First-principles data

r²SCAN+rVV10 with HSE06 band edges gives R-3c AlF<sub>3</sub> (0001)/P6<sub>3</sub>/mmc GaS (0001) a valence-band edge of AlF<sub>3</sub> above that of GaS of -8.42 eV and a conduction-band edge of AlF<sub>3</sub> above that of GaS of 0.04 eV.
r²SCAN+rVV10 with dielectric-dependent hybrid r²SCAN band edges gives F-43m SiC (111)A/F-43m BP (111)B, fit 4 (remark: not checked against measurements) a valence-band edge of SiC above that of BP of -1.33 eV and a conduction-band edge of SiC above that of BP of -0.73 eV.
r²SCAN+rVV10 with HSE06 band edges gives Fm-3m CeO2(110) on P6/mmm Li3N(10-10) a valence-band edge of CeO<sub>2</sub> above that of Li<sub>3</sub>N of -2.08 eV and a conduction-band edge of CeO<sub>2</sub> above that of Li<sub>3</sub>N of -0.61 eV.
r²SCAN+rVV10 with HSE06 band edges gives F-43m NbRuSb (110)/P4<sub>2</sub>/mnm MnO<sub>2</sub> (110) a valence-band edge of NbRuSb above that of MnO<sub>2</sub> of 0.94 eV and a conduction-band edge of NbRuSb above that of MnO<sub>2</sub> of 0.16 eV.
r²SCAN+rVV10 with HSE06 band edges predicts that F-43m BeSe (110)/F-43m CuCl (110) (remark: not checked against measurements) has a valence-band edge of BeSe above that of CuCl of -0.25 eV and a conduction-band edge of BeSe above that of CuCl of 0.72 eV.
r²SCAN+rVV10 with HSE06 band edges predicts that Pm-3m CsBr (110)/F-43m InP (110) has a valence-band edge of CsBr above that of InP of -2.15 eV and a conduction-band edge of CsBr above that of InP of 2.03 eV.
r²SCAN+rVV10 with HSE06 band edges predicts that I-42d CdGeAs2(110) on I-42d CdSiAs2(110) (remark: not checked against measurements) has a valence-band edge of CdGeAs<sub>2</sub> above that of CdSiAs<sub>2</sub> of 0.27 eV and a conduction-band edge of CdGeAs<sub>2</sub> above that of CdSiAs<sub>2</sub> of -0.73 eV.
r²SCAN+rVV10 with HSE06 band edges gives Fddd RuAl<sub>2</sub> (101)/P2<sub>1</sub>2<sub>1</sub>2<sub>1</sub> GeF<sub>2</sub> (100) a valence-band edge of RuAl<sub>2</sub> above that of GeF<sub>2</sub> of 3.25 eV and a conduction-band edge of RuAl<sub>2</sub> above that of GeF<sub>2</sub> of -1.30 eV.
r²SCAN+rVV10 with HSE06 band edges predicts that P4<sub>3</sub>2<sub>1</sub>2 SiO<sub>2</sub> (001)/C2/m Ga<sub>4</sub>GeO<sub>8</sub> (20-1) has a valence-band edge of SiO<sub>2</sub> above that of Ga<sub>4</sub>GeO<sub>8</sub> of -0.51 eV and a conduction-band edge of SiO<sub>2</sub> above that of Ga<sub>4</sub>GeO<sub>8</sub> of 2.84 eV.
r²SCAN+rVV10 with HSE06 band edges predicts that R-3c AlF<sub>3</sub> (01-12)/I-42d CuBS<sub>2</sub> (101) has a valence-band edge of AlF<sub>3</sub> above that of CuBS<sub>2</sub> of -6.98 eV and a conduction-band edge of AlF<sub>3</sub> above that of CuBS<sub>2</sub> of 1.03 eV.
r²SCAN+rVV10 with HSE06 band edges gives P42/mbc SeO2(100) on P3121 GaPO4(0001) a valence-band edge of SeO<sub>2</sub> above that of GaPO<sub>4</sub> of -1.03 eV and a conduction-band edge of SeO<sub>2</sub> above that of GaPO<sub>4</sub> of -2.72 eV.
r²SCAN+rVV10 with dielectric-dependent hybrid r²SCAN band edges gives P-4m2 InGaAs<sub>2</sub> (100) [zincblende (110)]/F-43m InP (110) (remark: not checked against measurements) a valence-band edge of InGaAs<sub>2</sub> above that of InP of 0.52 eV and a conduction-band edge of InGaAs<sub>2</sub> above that of InP of -0.43 eV.
r²SCAN+rVV10 with HSE06 band edges gives P6<sub>3</sub>mc AlN (10-10)/P6<sub>3</sub>22 BaAl<sub>2</sub>O<sub>4</sub> (0001) a valence-band edge of AlN above that of BaAl<sub>2</sub>O<sub>4</sub> of 1.03 eV and a conduction-band edge of AlN above that of BaAl<sub>2</sub>O<sub>4</sub> of 1.04 eV.
r²SCAN+rVV10 with HSE06 band edges predicts that I4/mmm Sr4As2O(001) on R-3m Bi2Se3(0001) has a valence-band edge of Sr<sub>4</sub>As<sub>2</sub>O above that of Bi<sub>2</sub>Se<sub>3</sub> of 0.63 eV.
r²SCAN+rVV10 with HSE06 band edges gives F-43m GaSb(100) on F-43m InP(100), fit 2 a valence-band edge of GaSb above that of InP of 1.04 eV.
r²SCAN+rVV10 with HSE06 band edges predicts that I-42d MgSiAs2(001) on F-43m ZnSe(100), fit 2 (remark: not checked against measurements) has a valence-band edge of MgSiAs<sub>2</sub> above that of ZnSe of 0.39 eV and a conduction-band edge of MgSiAs<sub>2</sub> above that of ZnSe of -0.20 eV.
r²SCAN+rVV10 with HSE06 band edges predicts that P21/c As2S3(010) on R-3c Ba3W2O9(01-12) has a valence-band edge of As<sub>2</sub>S<sub>3</sub> above that of Ba<sub>3</sub>W<sub>2</sub>O<sub>9</sub> of 0.74 eV and a conduction-band edge of As<sub>2</sub>S<sub>3</sub> above that of Ba<sub>3</sub>W<sub>2</sub>O<sub>9</sub> of -1.48 eV.
r²SCAN+rVV10 with HSE06 band edges gives P-4m2 AlInAs<sub>2</sub> (100) [zincblende (110)]/Fm-3m ZrO<sub>2</sub> (110) a valence-band edge of AlInAs<sub>2</sub> above that of ZrO<sub>2</sub> of 3.56 eV and a conduction-band edge of AlInAs<sub>2</sub> above that of ZrO<sub>2</sub> of -0.04 eV.
r²SCAN+rVV10 predicts that I-42d CuInSe<sub>2</sub> (110)/I-42d ZnSnP<sub>2</sub> (110) (remark: not checked against measurements) has a valence-band edge of CuInSe<sub>2</sub> above that of ZnSnP<sub>2</sub> of 0.33 eV and a conduction-band edge of CuInSe<sub>2</sub> above that of ZnSnP<sub>2</sub> of -0.95 eV.
r²SCAN+rVV10 with HSE06 band edges gives C2/c YNbO<sub>4</sub> (22-1)/C2/c SrGeO<sub>3</sub> (10-1) a valence-band edge of YNbO<sub>4</sub> above that of SrGeO<sub>3</sub> of 0.29 eV and a conduction-band edge of YNbO<sub>4</sub> above that of SrGeO<sub>3</sub> of 0.20 eV.
r²SCAN+rVV10 with HSE06 band edges gives P-4m2 InGaP<sub>2</sub> (112) [zincblende (110)]/F-43m ScAuSn (110) a valence-band edge of InGaP<sub>2</sub> above that of ScAuSn of -1.10 eV and a conduction-band edge of InGaP<sub>2</sub> above that of ScAuSn of 0.52 eV.
r²SCAN+rVV10 with HSE06 band edges predicts that I-42d CdSnP<sub>2</sub> (110)/I-42d CdGeAs<sub>2</sub> (110) (remark: not checked against measurements) has a valence-band edge of CdSnP<sub>2</sub> above that of CdGeAs<sub>2</sub> of -0.41 eV and a conduction-band edge of CdSnP<sub>2</sub> above that of CdGeAs<sub>2</sub> of 0.34 eV.
r²SCAN+rVV10 with HSE06 band edges gives Pnnm Bi<sub>2</sub>O<sub>2</sub>S (021)/R-3m RbYS<sub>2</sub> (0001) a valence-band edge of Bi<sub>2</sub>O<sub>2</sub>S above that of RbYS<sub>2</sub> of -0.80 eV.
r²SCAN+rVV10 with dielectric-dependent hybrid r²SCAN band edges predicts that F-43m CuBr (110)/I-42d CuInS<sub>2</sub> (110) (remark: this method missed its lab check) has a valence-band edge of CuBr above that of CuInS<sub>2</sub> of -0.86 eV and a conduction-band edge of CuBr above that of CuInS<sub>2</sub> of 0.66 eV.